Calculated properties

Q: What does HSE06 give for Cd substituting for Ca (next to 3 Ca, 1 Mg and 12 Pd) in Ca3MgPd8 (space group R3m) (1 in 12) (remark: doubtful)?
A: The density of states within about 0.4 eV of the Fermi level is 0.412 states/eV per atom.

Q: What does HSEsol give for the (101) surface of AgCu9 (space group P4/mmm) (7.7 Å film)?
A: The computed band gap is 0.00 eV.

Q: What does r²SCAN give for a neutral Ga vacancy (site 6 of 8) in a sheet of Ga4Te2SeS (32-atom cell)?
A: The height between the outermost atoms is 5.483 Å, the mean outward shift of the defect site's first shell of neighbours is -0.203 Å and the largest shift of a host atom is 1.237 Å.

Task: estimate the DD-r²SCANH result for substitutional Fe on the Mg site in MgAuF5 (space group P-1) (1-in-4 replacement).
Answer: computed widest gap near the Fermi level 5.045 eV, computed gap between filled and empty levels 5.045 eV, net spin moment of the cell 4 μB and largest spin moment on one atom 4.388 μB

Task: estimate the r²SCAN result for neutral Mo on the Rh site in Mo2IrRh (space group Pmm2) (32 atoms/cell).
Answer: density of states within about 0.4 eV of the Fermi level 0.792 states/eV per atom

Q: What does HSE06 give for a neutral vacant Zn site (9-fold site) in Sr3Zn8Ga3 (space group P-1) (28-atom supercell, referenced to the pure elements) (remark: doubtful: it includes the strain energy of another functional's geometry)?
A: The formation energy is 0.55 eV.

Q: What does r²SCAN give for substitutional P on the O site (2-fold site) in ordered Rb1.5Na0.5WO4 (space group P-3m1) (1-in-16 replacement)?
A: The net spin moment of the cell is 1 μB and the largest spin moment on one atom is 0.440 μB.

Q: What does r²SCAN give for WO2Cl2 (space group Cc) (remark: doubtful: it includes the strain energy of another functional's geometry)?
A: The formation energy is -1.79 eV/atom.
In experiments on WO2Cl2 (phase not stated), the formation enthalpy is -791 kJ/mol (single crystal).

Task: estimate the rVV10 result for a nanosheet of ordered Hf0.5Zr0.25Ti0.25Te2 (space group C2/m) (2-layer-thick film).
Answer: cleavage energy 0.45 J/m2

Task: estimate the r²SCAN result for neutral S on the Te site in Zn3S2Te (space group Imm2) (30 atoms/cell).
Answer: computed widest gap near the Fermi level 1.806 eV and computed gap between filled and empty levels 1.806 eV

Task: estimate the HSE06 result for substitutional Ga on the Al site (next to 3 Sb and 1 Se) in Al5Sb3Se3 (space group Pmm2) (1-in-20 replacement).
Answer: computed widest gap near the Fermi level 1.449 eV and computed gap between filled and empty levels 1.449 eV

Q: What does HSE06 give for a neutral vacant Cr site (site 1 of 2) in ordered Sr0.5Ca0.5CrO4 (space group I-4m2) (36 atoms/cell)?
A: The computed widest gap near the Fermi level is 2.715 eV, the computed gap between filled and empty levels is 2.715 eV, the net spin moment of the cell is 6 μB and the largest spin moment on one atom is 1.406 μB.

Q: What does HSE06 give for NbRuRhPt (space group Pmmm)?
A: The density of states within about 0.4 eV of the Fermi level is 0.373 states/eV per atom.

Q: What does HSEsol give for a neutral vacant Sn site (site 1 of 3) in ZrSn3S7Te (space group P3m1) (36 atoms/cell)?
A: The density of states within about 0.4 eV of the Fermi level is 0.024 states/eV per atom.

Task: estimate the LDA result for substitutional Ir on the Sn site in LN-type ZnSnO3 (1-in-8 replacement) (remark: doubtful).
Answer: computed widest gap near the Fermi level 0.800 eV
In experiments on undoped ZnSnO3 (R3c), the band gap is 3.4 eV.

Q: What does PBEsol give for chalcopyrite-ordered GaAs0.5Sb0.5(110) surface (4.2 Å thick film)?
A: The ionization energy is 5.05 eV.

Q: What does PBEsol give for GdNi4As2(100) surface (space group P4_2/mnm) (3.6 Å thick film)?
A: The mean distance to the nearest neighbour is 2.365 Å, the distance between the film's outermost nuclei is 2.936 Å and the shortest distance between two atoms is 2.252 Å.

Q: What does HSEsol give for ErSeO3Cl (space group Pnma)?
A: The largest spin moment on one atom is 2.962 μB.

Q: What does r²SCAN give for the (110) surface of HfAuCuIn (space group F-43m) (9.2 Å film)?
A: The surface energy is 1.30 J/m2.

Q: What does TM give for the (100) surface of Ag8Cu (space group P-1) (9.4 Å film) (remark: doubtful: it includes the strain energy of another functional's geometry)?
A: The surface energy is 1.44 J/m2.

Task: estimate the PBEsol result for Au8CuGe2(010) surface (space group C2/m) (16.0 Å thick film).
Answer: work function 4.91 eV

Task: estimate the DSH result for Ba5Sb4 (space group P2_1/c).
Answer: computed widest gap near the Fermi level 0.953 eV and computed gap between filled and empty levels 0.953 eV

Task: estimate the PBEsol result for V2Ti2O7 (space group P-1).
Answer: net magnetic moment 0.36 μB/atom

Q: What does optPBE-vdW give for CaZn2Sb2 (space group Amm2) (remark: doubtful: it includes the strain energy of another functional's geometry)?
A: The formation energy is -0.38 eV/atom.